compound, case, functional, remark, result
dissociation of adsorbed Al(CH3)2F into adsorbed Al(CH3)2 and F on Rh(111), -, rev-vdW-DF2, this method puts whole depositions too far uphill, reaction energy with each species adsorbed separately 1.38 eV
bond cleavage step SiIN(C(CH3)(NCH3))(CH3)* → SiN(C(CH3)(NCH3))(CH3)* + I* on the Si termination of IrSi(011) in the b < a < c setting, -, r2SCAN+rVV10//rev-vdW-DF2, not checked against measurements, reaction energy with each species adsorbed separately -0.04 eV
pristine Cu(111), "reaction [C6H6N]* + HfCpCl3 → Cl* + [C6H6N]Hf(C5H5)Cl2 (HfCpCl3 = trichloro(cyclopentadienyl)hafnium) at a full inhibitor layer of aniline (bound by aniline → C6H6N* + ½ H2; 5.4 per nm²), 1.48 nm² supercell", r2SCAN+rVV10, "not checked against measurements; a surface atom is drawn up, over an unknown barrier; the separated products may be too high", E(separated products) − E(separated reactants) 2.08 eV
amorphous Al2O3 with 7.2 OH per nm², "reaction TiCl4 → TiCl3* + Cl*, 1.11 nm² cell", optB88-vdW//r2SCAN+rVV10, not checked against measurements; one patch of a glass that a learned potential made; other bonds change too; the slab has a lower form, ΔE_rxn (separated reactants → adsorbed products) -1.28 eV
hydrogenated amorphous silicon carbonitride (SiCN:H) with 39% H (modelled as Si36N22C28H54), "reaction Si-N + H2 → Si-H + H-N of one molecule with one Si-N bond, mean over 3 typical bonds", r2SCAN+rVV10, this method missed its lab check on reaction energies; the glass is a bond-switching model, "net reaction energy E_rxn (reference: molecule in vacuum and empty glass matrix, negative values favorable) 1.13 eV"
pristine TiN(100), "reaction Ru(tmm)(CO)3 → Ru(tmm)(CO)2* + CO* (Ru(tmm)(CO)3 = tricarbonyl(trimethylenemethane)ruthenium) at a full inhibitor layer of HCOOH (bound by HCOOH → CHO2* + ½ H2; 5.6 per nm²), less one molecule per cell,, 1.78 nm² supercell", optB88-vdW//r2SCAN+rVV10, not checked against measurements, ΔE_rxn (separated reactants → adsorbed products) -0.06 eV
the reaction IrO(hfac)* → Ir(hfac)* + O* on Ir(111), hfac: hexafluoroacetylacetonate, rev-vdW-DF2, this method puts whole depositions too far uphill, reaction energy with each species adsorbed separately -0.03 eV
the reaction CH3NCH* → CH3N* + CH* on Si-terminated TiSi(210) (axes b < c < a), -, r2SCAN+rVV10//rev-vdW-DF2, not checked against measurements, reaction energy with each species adsorbed separately -0.94 eV
elementary step CH3C(CH2)N* + O* → CH3C(CH)N* + OH* on Mo(111), -, rev-vdW-DF2, not checked against measurements, reaction energy with each species adsorbed separately -0.01 eV
LaAlO3 (amorphous), "reaction La-O + HF → La-F + H-O of one molecule with one La-O bond, single typical site, bond length 2.59 Å, first shell of target La: 7 O, of leaving O: 1 Al and 3 La, angles to the bond at O: 92°, 99°, 102°", PBE0-D3(BJ) on r2SCAN+rVV10 geometries, the same calculation in r2SCAN+rVV10 missed its lab check on reaction energies; a learned potential made the glass; other bonds change too; the search is unsure in glasses with a metal; the molecule falls apart with no barrier, "net reaction energy E_rxn (reference: molecule in vacuum and empty glass matrix, negative values favorable) -0.53 eV"
the reaction CH3CH2CH2C* → CH3CH2CHC* + H* on Si-terminated NbSi2(10-12), -, RPBE//rev-vdW-DF2, not checked against measurements, reaction energy with each species adsorbed separately 0.23 eV
breakdown of CCCHCC already adsorbed on Al/Rh-terminated RhAl(110) into CHCC* and C2*, -, r2SCAN+rVV10//rev-vdW-DF2, not checked against measurements, reaction energy with each species adsorbed separately 0.61 eV
the reaction SiHN(CH3)2* → N(CH3)2* + SiH* on Si-terminated NiSi2(111), -, rev-vdW-DF2, not checked against measurements, reaction energy with each species adsorbed separately 0.04 eV
reaction Ni(PF3)4* → Ni(PF3)3* + PF3* on Al/Ni-terminated NiAl(110) precovered with 4.9 Al(CH3) per nm², surface cell area 1.64 nm², optB88-vdW//rev-vdW-DF2, this method puts whole depositions too far uphill, reaction energy with each species adsorbed separately -0.96 eV
Cl abstraction from adsorbed cyclo[CH(SiCl2)CHCHCHCH] giving adsorbed cyclo[CH(SiCl)CHCHCHCH] and adsorbed Cl on Ni-terminated δ-Ni2Si(100) (b < a < c setting), -, optB88-vdW//rev-vdW-DF2, not checked against measurements, reaction energy with each species adsorbed separately 0.07 eV
"amorphous WO3 with an OH density of 4.1 nm⁻², as a model of native W oxide", "reaction Ru(PhEt)(Et-chd) → Ru(PhEt)* + Et-chd (Ru(PhEt)(Et-chd) = (1-ethyl-1,4-cyclohexadiene)(ethylbenzene)ruthenium), 1.46 nm² supercell", rev-vdW-DF2//r2SCAN+rVV10, "not checked against measurements; its electronic state is in doubt; may be too low, as electrons probably enter the slab's coarsely sampled conduction band; one patch of a glass that a learned potential made", E(separated products) − E(separated reactants) 0.08 eV
elementary step CHNH* + * → CH* + NH* on Al-terminated Al3Ta(110), -, rev-vdW-DF2, not checked against measurements, reaction energy with each species adsorbed separately -0.93 eV
pristine Ru(0001), "reaction [C4H7O]* + MoCl5 → Cl* + [C4H7O]MoCl4* at a full inhibitor layer of butanal (bound by butanal → C4H7O* + ½ H2; 3.8 per nm²), 1.57 nm² supercell", optB88-vdW//r2SCAN+rVV10, not checked against measurements, ΔE_rxn (separated reactants → adsorbed products) -3.09 eV
SiO2 (amorphous), "reaction Si-O + HF → Si-F + H-O of one molecule with one Si-O bond, attack on the Si of an SiO4 unit at one 1.62 Å bond chosen for a low saddle point, leaving O shared by 2 Si with a bridging angle of 128°", r2SCAN on r2SCAN+rVV10 geometries, the same calculation in r2SCAN+rVV10 missed its lab check on reaction energies; a learned potential made the glass, "net reaction energy E_rxn (reference: molecule in vacuum and empty glass matrix, negative values favorable) -0.16 eV"
clean AlN(10-10) surface, "reaction Ga (adatom) + Al (top layer) → Ga (top layer) + Al (adatom) (an adatom's exchange into the top layer), 1.23 nm² surface cell", RPBE//r2SCAN+rVV10, not checked against measurements, "ΔrE 1.76 eV; ΔE_rxn, product at the best site found 1.58 eV"
amorphous HfO2 with 6.7 OH/nm², "reaction OH* + PhCOOH → C7H5O2* + H2O (PhCOOH = benzoic acid), 1.19 nm² supercell", ωB97M-V//r2SCAN+rVV10, not checked against measurements; one patch of a glass that a learned potential made; other bonds change too, E(separated products) − E(separated reactants) 0.07 eV; by-product desorption energy 1.75 eV
amorphous SiBCN with 8 at.% H (Si28B24N54C8H10 model), "reaction Si-C + HBr → Si-Br + H-C of one molecule with one Si-C bond, arithmetic mean across 2 typical bonds", rev-vdW-DF2 on r2SCAN+rVV10 geometries, the same calculation in r2SCAN+rVV10 missed its lab check on reaction energies; the glass is a bond-switching model; this glass's gap and easiest reactions may be those of defects; many such bonds gave no path, "net reaction energy E_rxn (reference: molecule in vacuum and empty glass matrix, negative values favorable) -0.87 eV"
reaction Cu(hfac)2* → Cu(hfac)* + hfac* on Al-terminated θ-CuAl2(001), hfac: hexafluoroacetylacetonate, r2SCAN+rVV10//rev-vdW-DF2, this method puts whole depositions too far uphill; the surface itself rearranges, reaction energy with each species adsorbed separately -0.97 eV
elementary step Ti(CH3)Br3* + * → TiBr3* + CH3* on Al-terminated Al3Ti(110), -, RPBE//rev-vdW-DF2, this method puts whole depositions too far uphill; the program warned about an electronic state, reaction energy with each species adsorbed separately 0.02 eV
"hydroxylated monoclinic ZrO2(-111), with 4.5 bridging OH per nm²", "reaction Ru(tmm)(CO)3 → Ru(tmm)(CO)2* + CO (Ru(tmm)(CO)3 = tricarbonyl(trimethylenemethane)ruthenium) at a full inhibitor layer of acetic acid (bound by AcOH + OH* → C2H3O2* + H2O; 4.5 per nm²), less one molecule per cell,, 1.33 nm² cell", rev-vdW-DF2//r2SCAN+rVV10, not checked against measurements, ΔE_rxn (separated reactants → adsorbed products) 1.20 eV; E(separated products) − E(separated reactants) 1.43 eV
"amorphous silicon nitride with 20 at.% incorporated H (SiN:H, simulated as Si44N62H26)", "reaction Si-N + H2 → Si-H + H-N of one molecule with one Si-N bond, one representative bond, d(Si–N) = 1.71 Å, forming ∠Si–N–Si = 117° and 126°, attacked Si bound to 4 N, leaving N to 3 Si", r2SCAN on r2SCAN+rVV10 geometries, the same calculation in r2SCAN+rVV10 missed its lab check on reaction energies; the glass is a bond-switching model; the attacked bond doesn't fully break, "net reaction energy E_rxn (reference: molecule in vacuum and empty glass matrix, negative values favorable) 2.11 eV"
the reaction Mo(NH2)Cl3* → Mo(NH2)Cl2* + Cl* on Mo/N-terminated β-Mo2N(001), -, RPBE//rev-vdW-DF2, this method puts whole depositions too far uphill, reaction energy with each species adsorbed separately 0.17 eV
Si(100)-(2×1) with H-Si-Si-H surface dimers (one H per dimer atom), "reaction Si-H* + Ru(PhEt)(Et-chd) → Si-Ru(Et-chd)(PhEt·H)* (Ru(PhEt)(Et-chd) = (1-ethyl-1,4-cyclohexadiene)(ethylbenzene)ruthenium), 1.18 nm² supercell", rev-vdW-DF2//r2SCAN+rVV10, not checked against measurements; the path runs on past a lower product, ΔE_rxn (separated reactants → adsorbed products) 0.16 eV
SiH3SiHSiH3* → SiH3SiH* + SiH3* on Si-terminated PtSi(011) (b < a < c), -, r2SCAN+rVV10//rev-vdW-DF2, not checked against measurements, reaction energy with each species adsorbed separately -0.47 eV
the reaction SiH2I* → SiH2* + I* on Si-terminated C49-TiSi2(021) (axes a < c < b), -, optB88-vdW//rev-vdW-DF2, not checked against measurements, reaction energy with each species adsorbed separately -0.41 eV
surface reaction Rh(CO)2(a) → Rh(CO)(a) + CO(a) on Si-terminated MnP-structured RhSi(011) (axes b < a < c), -, rev-vdW-DF2, this method puts whole depositions too far uphill, reaction energy with each species adsorbed separately 0.56 eV
amorphous Ta2O5 with 4.7 OH/nm², "reaction OH* + BuPO3H2 → O2P(OH)Bu* + H2O (BuPO3H2 = butylphosphonic acid), 1.27 nm² supercell", optB88-vdW//r2SCAN+rVV10, not checked against measurements; one patch of a glass that a learned potential made; the slab has a lower form, ΔE_rxn (separated reactants → adsorbed products) -2.17 eV; E(separated products) − E(separated reactants) -0.93 eV; by-product desorption energy 1.24 eV